the gas-phase dissociative ionization e⁻ + Y(SiH3)3 → Y(SiH3)2⁺ + SiH3 + 2 e⁻; PBE0-D3(BJ)//ωB97X-D3(BJ) (remark: not checked against measurements; a ground state's spin is unsure); reaction threshold energy from thermochemistry at 0 K 8.58 eV
interstitial H in amorphous In-Ga oxide (In:Ga = 1:5), mean over 5 sites with 2 In + 1 Ga around the hydroxyl's O; DFT-HSE06 (remark: a learned potential made the glass; not checked against measurements); minimum activation energy for a single proton jump to another O, charge state +1 0.71 eV
Fe-substituted Pbca HfO₂ (antipolar orthorhombic), Fe/(all cations) = 6.25%, compensating O vacancy site fraction = 1.56%, zero stress, one Hf₃₀Fe₂O₆₃ special quasirandom structure (SQS); r2SCAN+rVV10; effective coordination number of Fe 5.7; mean Fe bond length 2.063 Å; effective coordination number of Hf 6.8; mean Hf bond length 2.129 Å; effective coordination number of O 3.4; mean O bond length 2.124 Å
decomposition of surface-bound Si₂H₆ to surface-bound SiH₃SiH₂ and H on Ru(0001) with 5.9 coadsorbed O atoms per nm², supercell area of 1.02 nm²; rev-vdW-DF2 (remark: this method missed its lab check on clean surfaces' barriers; an adsorbate has partly split); transition-state energy relative to the separately adsorbed products 0.03 eV
amorphous In-Ga-Zn oxide (In:Ga:Zn = 3:1:2), O atom (bonded to 4 In; 3.14 Å from the defect) at an O vacancy (charge +2; the missing O was bonded to 3 In and 1 Zn; nearest metals In at 2.4 Å, In at 2.5 Å, In at 2.6 Å, Zn at 2.8 Å and In at 3.5 Å); LAK on r2SCAN geometries (remark: such values missed their lab check; a learned potential made the glass); ¹⁷O NMR quadrupolar coupling parameter C_Q 1.80 MHz
amorphous SiO₂ with 4.1 OH per 100 Å² of surface, reaction Mo(CO)6 → Mo(CO)5* + CO at a full inhibitor layer of butyl(dimethylamino)dimethylsilane (bound by SiMe2(nBu)(NMe2) + H* → SiC6H15* + C2H7N; 2.1 per nm²), surface cell area 1.45 nm²; HSE06-D3(BJ)//r2SCAN+rVV10 (remark: not checked against measurements; one patch of a glass that a learned potential made; the slab has a lower form); transition-state energy relative to the separated reactants 1.18 eV; E_a from the adsorbed state 1.69 eV; shift of the transition-state energy by the inhibitor, inhibited less uninhibited surface, each at its best site 0.93 eV; adsorbed-product state energy with respect to the isolated reactants 0.87 eV; reaction energy from the separated reactants to the separated products 0.90 eV
F in place of one Ti atom 2.2 Å below the TiN(100) surface, F does not stay on-site when relaxed; BEEF-vdW on rescaled rev-vdW-DF2 geometries (remark: the same calculation in rev-vdW-DF2 missed its lab check on pure metals; metastable, as a structure with a displaced host atom lies lower; reference state: run without spin, though it may be magnetic); E_segr from a like site at 4.2 Å depth to this site (negative if exothermic) -0.77 eV
non-polar orthorhombic (Pbcn) HfO2 with In on 3.12% of the cation sites and Ta on 3.12% of the cation sites, stress-free, one quasi-random Hf30InTaO64 cell; HSE06 on r2SCAN+rVV10 geometries (remark: not checked against measurements); offset of the highest occupied level from that of the polar Pca2_1 phase, aligned at the anions -0.36 eV; conduction band minimum relative to that of the polar Pca21 phase (aligned at the anions) 0.24 eV
gas-phase dipolar dissociation e⁻ + PtCl₂(CO) → PtCl₂⁻ + CO⁺ + e⁻; ωB97M-V//ωB97X-D3(BJ) (remark: not checked against measurements); reaction threshold energy from thermochemistry at 0 K 12.09 eV
oxygen vacancy in Pt(111)/amorphous HfO₂/Pt(111) capacitor stack, in a-HfO₂, 5.2 Å from the outermost atomic plane of the electrode at interface 2, coordinated by 4 Hf, 9.9×10¹³ cm⁻²; LAK (remark: one site in one model; a lone defect's would differ; run without spin; not checked against measurements); defect formation energy, E_F set by the metal electrode, μ from the total energy of the O₂ molecule 1.65 eV; O scavenging energy, site to electrode interstitial (negative if favorable) 2.62 eV; energy to move O from this site to the nearer interface (negative if favorable) 0.19 eV
a-InGaZnO₄ (cooling rate 270 K/ps), O atom (bonded to 1 In, 1 Ga and 1 Zn; 3.04 Å from the defect) at an O vacancy (charge 0; the missing O was bonded to 2 In and 1 Ga; nearest metals In at 1.7 Å, In at 1.8 Å, Ga at 2.4 Å, Ga at 3.5 Å and In at 3.7 Å); DFT-r2SCAN (remark: not checked against measurements; a learned potential made the glass; includes a lasting rearrangement of the glass; with the core hole its sign may differ); initial-state O 1s binding energy relative to the average for oxygen in the defect-free film -0.05 eV; O 1s binding energy shift in the initial-state approximation, relative to the same atom without the defect 0.10 eV
the reaction MoOCl4* + SiI3* → MoOCl3* + SiClI3* on Si-terminated tetragonal MoSi2(112); r2SCAN+rVV10//rev-vdW-DF2 (remark: the same calculation in rev-vdW-DF2 missed its lab check; the surface itself rearranges; a much lower path may exist); reaction barrier referenced to the separately adsorbed reactants 1.85 eV